- first intermediate in the aqueous cleavage of the Ge-N bond of Ge(OH)3-NHGe(OH)3 (a cluster model of the oxidised surface of a nitride of Ge) by water, 3 further explicit waters, in pure water, associative path; at this point: adduct: ωB97M-V/SMD//B3LYP-D4 Wiberg bond index of the Ge–N bond to the leaving group 0.53, IAO-derived charge of the germanium center 1.71 e, q$_{IAO}$(leaving N) -0.89 e